Q: What does r2SCAN+rVV10 give for cubic ScIrCo$_4$ in F$\bar{4}$3m, no. 216?
A: The net magnetic moment is 1.23 μB per atom.